First-principles data

| formula | space group | system | theory | result |
|---|---|---|---|---|
| Rb2K2BeAs2 | R-3m | (11-20) surface, 11.4 Å film | HSE | ionization energy 2.85 eV |
| YHfGe | P4/nmm, #129 | neutral Y-on-Hf antisite defect, 24-atom cell | HSE12s | DOS near EF (about ±0.4 eV) 0.583 states/eV per atom |
| SrTiN2 | P4/nmm | (100) surface, 13.5 Å film | GGA-PBEsol | electron affinity χ 2.38 eV |
| Na3LuCl6 | R-3 | - | r²SCAN | calculated smallest direct gap 6.232 eV |